r²SCAN gives an O atom (neighbours Ga at 1.80 Å (which has 4 O), In at 2.16 Å (5 O), In at 2.25 Å (4 O); 3.26 Å from the defect) at an O vacancy (charge +1; the missing O was bonded to 1 In and 2 Zn; nearest metals In at 1.9 Å, Zn at 2.4 Å, Zn at 2.7 Å, Ga at 3.2 Å and Ga at 3.4 Å) in low-density a-InGaZnO$_4$ (ρ = 4.75 g/cm³) (remark: a learned potential made the glass; this form is never the stable one in HSE06) a s-orbital spin population in the atom's PAW sphere of 0.007 electrons and a n$_p$↑ − n$_p$↓ within the atomic PAW sphere of 0.053 electrons.